Simulation summary

compound  system  theory  remark  result
a 6-atom Rh cluster on Ir(111)  lowest form found, unreacted with the surface  RPBE  the same calculation in r2SCAN+rVV10 missed its lab check; a larger cell may hold a lower, longer shape  energy released per atom when isolated adatoms aggregate into the cluster (positive if exothermic) 0.52 eV; adatom detachment energy (one atom, final state an isolated adatom) 0.89 eV; excess energy per atom relative to the bulk metal 0.49 eV; binding energy per atom relative to free atoms (positive = bound) 4.49 eV; fragmentation energy into adsorbed clusters of 4 and 2 atoms 1.28 eV; fragmentation energy into adsorbed clusters of 3 and 3 atoms 1.16 eV
MoO2Cl2 adsorbed on the clean In0.5Ga0.5As(110) surface  adsorbed as the whole molecule, 0.69 per square nanometre  r²SCAN+rVV10  this method missed its lab check; the alloy is an ordered stand-in  energy of adsorption, negative when adsorption is favorable -1.54 eV
reduced-density amorphous InGaZnO4 (ρ = 5.53 g cm⁻³)  O atom (bonded to 2 In, 1 Ga and 1 Zn at 1.92 to 2.27 Å), pristine structure from quench run 5  LAK on r²SCAN geometries  such values missed their lab check; a learned potential made the glass; the sign means little, as η is near 1  ¹⁷O quadrupolar coupling constant C_Q -1.69 MHz
CoCl2(10-14)  reaction Co* + 2 Cl* + NMe3(g) → Co vacancy + CoCl2(NMe3)(g) at a top Co atom (originally bonded to 5 Cl), 1.49 nm² cell  ωB97M-V//r²SCAN+rVV10  not checked against measurements  overall reaction energy, normalized per atom removed 1.75 eV
elementary step CHC* + * → CH* + C* on Ru(10-15)  -  rev-vdW-DF2  not checked against measurements  reaction energy with each species adsorbed separately 0.14 eV
pristine TiN (100) facet  Cl atom (bonded to Si, and to Ti of the surface; one of 4 alike) of intact adsorbed SiCl4, adsorbed at a surface density of 0.86 × 10¹⁴ per cm²  RPBE ΔSCF on r²SCAN+rVV10 geometries  not checked against measurements; at best metastable, as a reacted form is lower  Cl 2p3/2 binding energy plus the adsorbate-free surface's work function minus the 2p3/2 binding energy of Cl bonded to Si in gaseous SiCl4 -4.44 eV
a free-standing (010) film of 3 cation layers cut from polar orthorhombic (Pca21) ZrO2  polar axis c, bare  r²SCAN+rVV10  not checked against measurements; it may have no barrier to the lower form; only metastable  average Bader charge per cation in cation layer 1 from the higher-E_vac surface 2.57 e; average Bader charge per cation in cation layer 2 from the higher-E_vac surface 2.66 e; average Bader charge per cation in cation layer 3 from the higher-E_vac surface 2.58 e
tetragonal polymorph of HfO2 (P42/nmc)  in-plane cell vectors of the polar phase's (011) plane scaled by -1% biaxial strain, own orientation of lowest energy  r²SCAN+rVV10  this method missed its lab check; the tetragonal cell is distorted, and is tetragonal only on average  total energy relative to the ferroelectric orthorhombic (Pca2_1) film 63.5 meV per formula unit